Simulation summary

compound, space group, theory, theoretical band gap [eV]
Ba11Cd6Sb12, C2/m, HSE06, 0.68